Calculated properties

* elementary step CHOH* + * → COH* + H* on Ir(211): harmonic transition-state theory on r2SCAN+rVV10//rev-vdW-DF2 (remark: the same calculation in rev-vdW-DF2 missed its lab check on barriers) decadic logarithm of the forward rate coefficient in s⁻¹ at 200 °C 10.4, decadic logarithm of the forward rate coefficient in s⁻¹ at 300 °C 10.8, decadic logarithm of the forward rate coefficient in s⁻¹ at 400 °C 11.2, log10 of the reverse rate coefficient in s⁻¹ per surface site at 300 °C, for unit coverages of the reacting species 3.9
* the reaction Ru(cyclo[CCHCHCHCHCH])* → Ru* + cyclo[CCHCHCHCHCH]* on Ru(10-11): harmonic transition-state theory on rev-vdW-DF2 (remark: this method missed its lab check on barriers) decadic logarithm of the forward rate coefficient in s⁻¹ at 200 °C 8.5, decadic logarithm of the forward rate coefficient in s⁻¹ at 300 °C 9.4, decadic logarithm of the forward rate coefficient in s⁻¹ at 400 °C 9.9, log10 of the reverse rate coefficient in s⁻¹ per surface site at 300 °C, for unit coverages of the reacting species 7.6
* BHN(CH3)2* → N(CH3)2* + BH* on Mo(110): harmonic transition-state theory on rev-vdW-DF2 (remark: this method missed its lab check on barriers) decadic logarithm of the forward rate coefficient in s⁻¹ at 200 °C -0.8, decadic logarithm of the forward rate coefficient in s⁻¹ at 300 °C 1.6, decadic logarithm of the forward rate coefficient in s⁻¹ at 400 °C 3.3, log10 of the reverse rate coefficient in s⁻¹ per surface site at 300 °C, for unit coverages of the reacting species 4.8
* elementary step CH2C* + * → CHC* + H* on Rh(211): harmonic transition-state theory on optB88-vdW//rev-vdW-DF2 (remark: the same calculation in rev-vdW-DF2 missed its lab check on barriers) decadic logarithm of the forward rate coefficient in s⁻¹ at 200 °C 10.2, decadic logarithm of the forward rate coefficient in s⁻¹ at 300 °C 10.6, decadic logarithm of the forward rate coefficient in s⁻¹ at 400 °C 11.0, log10 of the reverse rate coefficient in s⁻¹ per surface site at 300 °C, for unit coverages of the reacting species 5.9
* dissociation of Al(CH3CH(CH2)CH3)3Cl* into Al(CH3CH(CH2)CH3)3* and Cl* on Al/Ir-terminated IrAl(110): harmonic transition-state theory on RPBE//rev-vdW-DF2 (remark: a bond is so stretched that an adsorbate may be little more than its pieces; the barrier may be far too high, as the path may not begin at the reactant's lowest pose; only an estimate, as no saddle converged) decadic logarithm of the forward rate coefficient in s⁻¹ at 200 °C 0.1, decadic logarithm of the forward rate coefficient in s⁻¹ at 300 °C 2.1, decadic logarithm of the forward rate coefficient in s⁻¹ at 400 °C 3.5